Simulation summary

r2SCAN gives Ba2Sr2Pd (P4/mmm) an average DOS within approximately ±0.4 eV of the Fermi level of 0.780 states/eV per atom.